DFT results

Q: What does r²SCAN+rVV10 give for C2/m TaAs2(20-1) on C2/c Ta2O5(110)?
A: The closest atomic contact across the interface is 1.93 Å and the interface dipole potential step ΔV is 0.565 eV.

Task: estimate the r²SCAN+rVV10 result for the FeRh(100)/SrAgP(10-10) interface.
Answer: closest atomic contact across the interface 2.31 Å and interface dipole potential step ΔV -0.0737 eV

Task: estimate the r²SCAN+rVV10 result for the Bi(0001)/CaGa4O7(20-1) interface.
Answer: closest atomic contact across the interface 2.15 Å and interface dipole potential step ΔV -0.523 eV

Q: What does r²SCAN+rVV10 give for the hexagonal NbN(10-12)/ZnAl2O4(100) interface, coincidence cell 3?
A: The closest atomic contact across the interface is 1.88 Å and the interface dipole potential step ΔV is -2.41 eV.

Task: estimate the r²SCAN+rVV10 result for the Nb(110)/Y2GeO5(20-1) interface.
Answer: closest atomic contact across the interface 2.00 Å and interface dipole potential step ΔV 1.40 eV

Task: estimate the r²SCAN+rVV10 result for the Co2Si(100)/InGaN2(110) [wurtzite (10-10)] interface.
Answer: closest atomic contact across the interface 1.85 Å and interface dipole potential step ΔV -0.227 eV

Task: estimate the r²SCAN+rVV10 result for the Rh(111)/BaAgP(0001) interface.
Answer: closest atomic contact across the interface 2.96 Å and interface dipole potential step ΔV 3.53 eV

Q: What does r²SCAN+rVV10 give for the Ag(111)/GeAsSe(001) interface, coincidence cell 2?
A: The closest atomic contact across the interface is 2.70 Å and the interface dipole potential step ΔV is 0.246 eV.

Q: What does r²SCAN+rVV10 give for Pbcn V2C(111) on Fm-3m SrTe(100)?
A: The closest atomic contact across the interface is 2.71 Å and the interface dipole potential step ΔV is 0.764 eV.

Q: What does r²SCAN+rVV10 give for the TaO2(100)/tetragonal HfO2(100) interface?
A: The closest atomic contact across the interface is 1.87 Å and the interface dipole potential step ΔV is 2.70 eV.

Q: What does r²SCAN+rVV10 give for the TiRu(110)/GaP(110) interface?
A: The closest atomic contact across the interface is 2.38 Å and the interface dipole potential step ΔV is -0.0512 eV.

Task: estimate the r²SCAN+rVV10 result for Fm-3m Ir2P(110) on Pm-3m RbCaF3(110), fit 2.
Answer: closest atomic contact across the interface 2.18 Å and interface dipole potential step ΔV 0.786 eV

Task: estimate the r²SCAN+rVV10 result for the RuSi(110)/trigonal SiO2(10-11) interface, coincidence cell 2.
Answer: closest atomic contact across the interface 1.67 Å

Task: estimate the r²SCAN+rVV10 result for the Cu2SnTe3(010)/Ca4Bi2O(001) interface.
Answer: closest atomic contact across the interface 2.81 Å and interface dipole potential step ΔV 0.861 eV

Q: What does r²SCAN+rVV10 give for the FeCo(110)/Bi4Si3O12(110) interface?
A: The closest atomic contact across the interface is 1.90 Å and the interface dipole potential step ΔV is 0.245 eV.

Task: estimate the r²SCAN+rVV10 result for the LaCd(100)/InN(10-10) interface.
Answer: closest atomic contact across the interface 2.50 Å and interface dipole potential step ΔV -1.43 eV

Q: What does r²SCAN+rVV10 give for the Pd(110)/BaH2(100) interface?
A: The closest atomic contact across the interface is 1.60 Å and the interface dipole potential step ΔV is 1.45 eV.

Q: What does r²SCAN+rVV10 give for Fm-3m Al(100) on P-42m AgIn5Se8(001), fit 2?
A: The closest atomic contact across the interface is 2.60 Å and the interface dipole potential step ΔV is -0.196 eV.

Task: estimate the r²SCAN+rVV10 result for the AlB2-type YSi2(10-10)/RuS2(100) interface.
Answer: closest atomic contact across the interface 2.17 Å and interface dipole potential step ΔV 0.185 eV

Task: estimate the r²SCAN+rVV10 result for the Pd(111)/SiO2(101) (P4_12_12) interface.
Answer: closest atomic contact across the interface 2.16 Å and interface dipole potential step ΔV -2.40 eV

Q: What does r²SCAN+rVV10 give for the NbSi2(0001)/KO(111) interface?
A: The closest atomic contact across the interface is 1.80 Å and the interface dipole potential step ΔV is 2.53 eV.

Q: What does r²SCAN+rVV10 give for R-3m Ti8C5(01-12) on Pm-3m SrTiO3(100)?
A: The closest atomic contact across the interface is 1.98 Å and the interface dipole potential step ΔV is -0.124 eV.

Q: What does r²SCAN+rVV10 give for the Ni3P(110)/CsH(100) interface?
A: The closest atomic contact across the interface is 1.56 Å and the interface dipole potential step ΔV is 4.09 eV.

Task: estimate the r²SCAN+rVV10 result for Cmcm ZrSi2(010) on C2/c Ba2ZnO3(001).
Answer: closest atomic contact across the interface 1.99 Å and interface dipole potential step ΔV 1.60 eV

Q: What does r²SCAN+rVV10 give for the KF(100)/Si(100) interface, coincidence cell 3?
A: The closest atomic contact across the interface is 1.71 Å and the interface dipole potential step ΔV is -2.35 eV.

Q: What does r²SCAN+rVV10 give for Fm-3m Al(111) on P21/c Mg3P2O8(011)?
A: The closest atomic contact across the interface is 1.87 Å and the interface dipole potential step ΔV is 0.230 eV.

Task: estimate the r²SCAN+rVV10 result for the K(100)/Ge(100) interface, coincidence cell 3.
Answer: closest atomic contact across the interface 3.11 Å and interface dipole potential step ΔV -2.43 eV

Task: estimate the r²SCAN+rVV10 result for Fm-3m Ag(100) on Pnma CaZrO3(010).
Answer: closest atomic contact across the interface 2.34 Å and interface dipole potential step ΔV 0.781 eV

Q: What does r²SCAN+rVV10 give for the Mo5Si3(110)/cubic GeTe(110) interface?
A: The closest atomic contact across the interface is 2.48 Å and the interface dipole potential step ΔV is 0.120 eV.

Q: What does r²SCAN+rVV10 give for Fm-3m Al(100) on Pm-3m RbCaF3(100)?
A: The closest atomic contact across the interface is 1.84 Å and the interface dipole potential step ΔV is 2.18 eV.

Q: What does r²SCAN+rVV10 give for the MnPt(001)/Rb2Se(111) interface?
A: The closest atomic contact across the interface is 2.70 Å and the interface dipole potential step ΔV is 4.25 eV.

Task: estimate the r²SCAN+rVV10 result for the ZrRu(110)/Si2N2O(010) interface.
Answer: closest atomic contact across the interface 2.22 Å and interface dipole potential step ΔV -0.149 eV